| formula | symmetry | system | method | remark | result |
|---|---|---|---|---|---|
| bixbyite In₂O₃ | - | Oᵢ-Hᵢ associate, net spin 1 μB at charge +2 and 0 μB at charge +1, in a metastable form at charge +2 | HISS | the pair isn't bound at some charges; the host also self-traps holes; such values missed their lab check | optical ionization energy (vertical) for hole detrapping from charge +2 2.42 eV |
| monoclinic ZrO2 | P21/c | Mg on Zr's site, net spin 1 μB at charge +1 and 0 μB at charge 0 | DD-r²SCAN | the same atoms are lower as another defect; the host also self-traps holes; such values missed their lab check | optical ionization energy (vertical) for hole detrapping from charge +1 2.70 eV |
| cubic Y2O3 | Ia-3 | Cl on O's site, net spin 1 μB at charge 0 and 2 μB at charge -1 | HSE | such energies were too low in their lab check | vertical optical ionization energy, electron to the conduction band, initial charge state -1 1.80 eV |
| HfZrO₄ | Pc, #7 | V_O-V_O associate, on the O site with 2 Hf + 2 Zr neighbours at a mean 2.19 Å and the O site with 2 Hf + 2 Zr neighbours at a mean 2.19 Å, net spin 1 μB at charge -1 and 0 μB at charge -2, in a metastable form at charge -2 | HISS | one charge is never the lowest (negative U); such values missed their lab check | vertical optical ionization energy, electron to the conduction band, initial charge state -2 1.29 eV |